Calculated properties

| formula | space group | case | method | result |
|---|---|---|---|---|
| Y2Zr2N3 | C2/m | - | DFT (PBEsol) | unit cell dimension a 11.34 Å; lattice constant b 3.369 Å; unit-cell parameter c 5.718 Å; β angle of the conventional unit cell 104.6 ° |
| Ni8SnAs2 | P-1 | (100) surface, 12.3 Å film | DFT (PBEsol) | mean density of states in a window of roughly ±0.2 eV centred on EF 0.710 states/eV per atom |